Computed values

1. the aqueous oxidation of the Si-Si bond of Si(OH)3-SiH2OH (a cluster model of silicon) by H2O2, 3 further explicit waters, etchant at 1 mol/L, multistep oxidation: r2SCAN-D4/SMD//B3LYP-D4 (remark: this method missed its lab check) Gibbs energy of the reactant complex relative to the separated reactants (25 °C) 3.9 kJ/mol, Gibbs energy of the first transition state relative to the separated reactants (Si-O forms and 2 H transfers, 25 °C) 57.9 kJ/mol, Gibbs energy of the first intermediate relative to the separated reactants (adduct, 25 °C) 49.3 kJ/mol, Gibbs energy of the second intermediate relative to the separated reactants (adduct, 25 °C) 41.9 kJ/mol, Gibbs energy of the third transition state relative to the separated reactants (Si-O forms, Si-Si breaks, O-O breaks and 2 H transfers, 25 °C) 43.8 kJ/mol, Gibbs energy of the product complex relative to the separated reactants (25 °C) -572.3 kJ/mol
2. aqueous Ga-Sb scission with OH⁻ as the etching species (GaCl2(H2O)-SbH2 cluster for GaSb), microsolvated by 3 additional H2O, c(etchant) = 1 mol/L, bond hydrolysis: r2SCAN-D4/SMD//B3LYP-D4 (remark: this method missed its lab check; includes the metal's uptake of water; the metal may hold too few waters) Gibbs energy of the reactant complex relative to the separated reactants (25 °C) -62.2 kJ/mol, Gibbs energy of the first transition state relative to the separated reactants (Ga-O forms and Ga-Sb breaks, 25 °C) 31.9 kJ/mol, Gibbs energy of the intermediate relative to the separated reactants (with the bond broken and no new group other than water on the metal, 25 °C) 11.6 kJ/mol, Gibbs energy of the second transition state relative to the separated reactants (H transfer, 25 °C) 10.8 kJ/mol, Gibbs energy of the product complex relative to the separated reactants (25 °C) -49.1 kJ/mol
3. aqueous Si–Si hydrolysis of the silicon model cluster Si(SiH3)F2–SiH3, 1 additional explicit water molecule(s), neat water, direct mechanism without adduct: r2SCAN-D4/SMD//B3LYP-D4 (remark: this method missed its lab check) Gibbs energy of the reactant complex relative to the separated reactants (25 °C) 18.1 kJ/mol, Gibbs energy of the transition state relative to the separated reactants (Si-O forms, Si-Si breaks and H transfer, 25 °C) 101.9 kJ/mol, Gibbs energy of the product complex relative to the separated reactants (25 °C) -101.3 kJ/mol
4. Si nitride Si-N scission by H3PO4 (Si(NH2)2(OH)-NHSiH3 cluster, aqueous phase), no added explicit water, 1 mol L⁻¹ etchant, associative reaction path: DLPNO-CCSD(T)/CBS//B3LYP-D4 plus ωB97M-V/SMD solvation (remark: this method missed its lab check) Gibbs energy of the reactant complex relative to the separated reactants (25 °C) -21.8 kJ/mol, Gibbs energy of the first transition state relative to the separated reactants (Si-O forms and H transfer, 25 °C) -1.7 kJ/mol, Gibbs energy of the first intermediate relative to the separated reactants (adduct, 25 °C) -73.8 kJ/mol, Gibbs energy of the second intermediate relative to the separated reactants (adduct, 25 °C) -45.8 kJ/mol, Gibbs energy of the third transition state relative to the separated reactants (H transfer, 25 °C) -31.3 kJ/mol, Gibbs energy of the third intermediate relative to the separated reactants (adduct, 25 °C) -55.3 kJ/mol
5. the aqueous cleavage of the Si-C bond of SiF3-C(SiH3)3 (a cluster model of SiC or SiCO) by HF, 3 further explicit waters, etchant at 1 mol/L, associative path: LC-ωPBE-D3(BJ)/SMD//B3LYP-D4 (remark: this method missed its lab check) Gibbs energy of the reactant complex relative to the separated reactants (25 °C) 28.6 kJ/mol, Gibbs energy of the first transition state relative to the separated reactants (Si-F forms and H transfer, 25 °C) 37.5 kJ/mol, Gibbs energy of the intermediate relative to the separated reactants (adduct, 25 °C) 10.9 kJ/mol, Gibbs energy of the second transition state relative to the separated reactants (Si-C breaks and H transfer, 25 °C) 142.9 kJ/mol, Gibbs energy of the product complex relative to the separated reactants (25 °C) -57.7 kJ/mol
6. Si–O scission (cluster: Si(CH3)2(OH)-OSi(OH)3, model for: low-k SiCOH, etchant: aq. F⁻), microsolvated by 3 extra waters, 1 mol/L etchant, associative route: r2SCAN-D4/SMD//B3LYP-D4 (remark: this method missed its lab check) Gibbs energy of the reactant complex relative to the separated reactants (25 °C) -7.2 kJ/mol, Gibbs energy of the intermediate relative to the separated reactants (adduct, 25 °C) 45.7 kJ/mol, Gibbs energy of the second transition state relative to the separated reactants (Si-O breaks, 25 °C) 65.8 kJ/mol, Gibbs energy of the product complex relative to the separated reactants (25 °C) 17.1 kJ/mol
7. the aqueous cleavage of the Si-O bond of SiH(GeH3)2-OH (a cluster model of SiGe) by HF with H3O⁺, 3 further explicit waters, etchant at 1 mol/L, its parts already together, associative path: r2SCAN-D4/SMD//B3LYP-D4 (remark: this method missed its lab check) Gibbs energy of the reactant complex relative to the separated reactants (25 °C) 18.6 kJ/mol, Gibbs energy of the first transition state relative to the separated reactants (Si-F forms and 3 H transfers, 25 °C) 48.3 kJ/mol, Gibbs energy of the intermediate relative to the separated reactants (adduct, 25 °C) 22.9 kJ/mol, Gibbs energy of the product complex relative to the separated reactants (25 °C) 10.5 kJ/mol
8. cleavage of the Si–O bond of Si(OH)3-OH by F⁻ in water, microsolvated by 4 extra waters, 1 mol/L etchant, associative route: r2SCAN-D4/SMD//B3LYP-D4 (remark: this method missed its lab check) Gibbs energy of the reactant complex relative to the separated reactants (25 °C) -3.9 kJ/mol, Gibbs energy of the first transition state relative to the separated reactants (Si-F forms, 25 °C) 29.8 kJ/mol, Gibbs energy of the intermediate relative to the separated reactants (adduct, 25 °C) 19.9 kJ/mol, Gibbs energy of the second transition state relative to the separated reactants (Si-O breaks and H transfer, 25 °C) 57.0 kJ/mol, Gibbs energy of the product complex relative to the separated reactants (25 °C) 12.3 kJ/mol
9. NH2O⁻-induced Ge–Ge cleavage of Ge(OH)3-GeH3 in water (cluster model for Ge), microsolvated by 3 extra waters, 1 mol/L etchant, associative route: LC-ωPBE-D3(BJ)/SMD//B3LYP-D4 (remark: this method missed its lab check) Gibbs energy of the reactant complex relative to the separated reactants (25 °C) -5.5 kJ/mol, Gibbs energy of the first transition state relative to the separated reactants (Ge-O forms, 25 °C) 20.4 kJ/mol, Gibbs energy of the first intermediate relative to the separated reactants (adduct, 25 °C) 2.6 kJ/mol, Gibbs energy of the second transition state relative to the separated reactants (Ge-Ge breaks, 25 °C) 91.8 kJ/mol, Gibbs energy of the second intermediate relative to the separated reactants (with the bond broken and a new group on the center, 25 °C) 75.3 kJ/mol, Gibbs energy of the third transition state relative to the separated reactants (H transfer, 25 °C) 88.8 kJ/mol
10. oxidation of the Si-Si bond in the silicon cluster model Si(SiH3)(OH)2-SiH3 by H2O2 in aqueous solution, multistep oxidation in 1 M etchant with 2 extra explicit solvent waters: ωB97M-V/C-PCM//B3LYP-D4 (remark: this method missed its lab check) Gibbs energy of the reactant complex relative to the separated reactants (25 °C) 18.0 kJ/mol, Gibbs energy of the first intermediate relative to the separated reactants (adduct, 25 °C) 90.8 kJ/mol, Gibbs energy of the second intermediate relative to the separated reactants (adduct, 25 °C) 41.8 kJ/mol, Gibbs energy of the third transition state relative to the separated reactants (Si-O forms, Si-Si breaks, O-O breaks and H transfer, 25 °C) 82.8 kJ/mol, Gibbs energy of the product complex relative to the separated reactants (25 °C) -539.4 kJ/mol
11. reaction in which HF2⁻ cleaves the Zr–N bond of Zr(OH)3-NHZr(OH)3, a model fragment of an oxidised zirconium nitride surface, in an aqueous medium, with 3 extra explicit water molecules and 1 M etchant, route where the new group first attaches to the metal: PBE0-D3(BJ)/SMD//B3LYP-D4 (remark: this method missed its lab check; includes the metal's uptake of water; the metal may hold too few waters; forms with a further bridge, which can be much lower, were left out) Gibbs energy of the reactant complex relative to the separated reactants (25 °C) -113.0 kJ/mol, Gibbs energy of the first transition state relative to the separated reactants (Zr-F forms, 25 °C) -89.2 kJ/mol, Gibbs energy of the first intermediate relative to the separated reactants (with the bond whole and a new group other than water on the metal, 25 °C) -144.1 kJ/mol, Gibbs energy of the second transition state relative to the separated reactants (Zr-F forms, 25 °C) -126.0 kJ/mol, Gibbs energy of the second intermediate relative to the separated reactants (with the bond whole and a new group other than water on the metal, 25 °C) -183.2 kJ/mol, Gibbs energy of the third transition state relative to the separated reactants (Zr-N breaks, 25 °C) -121.9 kJ/mol
12. hydrolysis of the Si–N bond in the silicon nitride cluster model Si(OH)3-NHSiH3 by water in aqueous solution, no extra explicit waters, [etchant] = 1 mol/L, direct path with no adduct formed: DLPNO-CCSD(T)/CBS//B3LYP-D4 plus ωB97M-V/SMD solvation (remark: this method missed its lab check) Gibbs energy of the reactant complex relative to the separated reactants (25 °C) 9.8 kJ/mol, Gibbs energy of the transition state relative to the separated reactants (Si-O forms and Si-N breaks, 25 °C) 131.4 kJ/mol, Gibbs energy of the product complex relative to the separated reactants (25 °C) -16.7 kJ/mol